Simulation summary

Crystal	System	Functional	Result
CHC adsorbed on the Rh(111) surface precovered with 3.0 × 10^14 I atoms/cm²	1.01 nm² cell	rev-vdW-DF2	minimum adsorbate–surface C–Rh distance 1.95 Å; C-C bond length of the adsorbed species 1.40 Å; carbon–hydrogen bond length in the adsorbate 1.09 Å
CH<sub>3</sub>CH<sub>2</sub>CH<sub>2</sub>C adsorbed on the Al/Rh-terminated RhAl(110) surface	-	rev-vdW-DF2	minimum adsorbate–surface C–Rh distance 1.96 Å; length of the longest C-C bond within the adsorbed species 1.54 Å